Calculated properties

At the r2SCAN ΔSCF on r2SCAN+rVV10 geometries level, a surface Au atom (bonded to 9 Au, and to N of the adsorbate; 0.2 Å above the adsorbate-free surface's top heavy atom; one of 2 alike) beside the adsorbed product of the step SiMe3(NMe2) → SiMe3* + NMe2* on bare Au(111) (coverage 0.86 per nm²) (remark: its lab check passed, but had no case like this; the real surface's full reconstruction is left out; the product may have lower forms) shows an E_B(Au 4f7/2) (E_F = 0, calibrated to one experimental line) of 83.45 eV, an Au 4f7/2 core-level shift with respect to the substrate line of -0.49 eV, an Au 4f7/2 initial-state shift vs. the substrate line of -0.38 eV and a final-state (screening) contribution to the Au 4f7/2 binding energy shift from the substrate line of -0.11 eV.